DFT results

amorphous InGaZnO4, metal atom (of those within 4 Å) whose 1s level changes most at an O vacancy (charge +2)
functional: LAK ΔSCF on r2SCAN geometries
remark: not checked against measurements; a learned potential made the glass; without the cell's charged background, about 0.2 eV higher per unit of positive charge; some sites include a lasting rearrangement of the glass
Ga 2p BE shift vs. the defect-free film's Ga mean (average of 11 Ga sites): 0.49 eV
minimum Ga 2p core-level binding-energy shift over 11 Ga sites (relative to the Ga mean in the defect-free film): -0.10 eV
XPS binding-energy shift of Ga 2p from the gallium average in the defect-free film (highest value among 11 sites where the probed atom is Ga): 0.90 eV
In 3d BE shift vs. the defect-free film's In mean (average of 21 In sites): 0.42 eV
minimum In 3d core-level binding-energy shift over 21 In sites (relative to the In mean in the defect-free film): -0.18 eV
XPS binding-energy shift of In 3d from the indium average in the defect-free film (highest value among 21 sites where the probed atom is In): 0.89 eV